## Ge5Sn (I-4m2), In-on-Sn substitution (In_Sn), 1 in 5
PBEsol results
mean density of states in a window of roughly ±0.4 eV centred on E_F: 0.147 states/eV per atom

## Ti3B2Si (P63/mmc)
SCAN results
mean density of states in a window of roughly ±0.4 eV centred on E_F: 0.535 states/eV per atom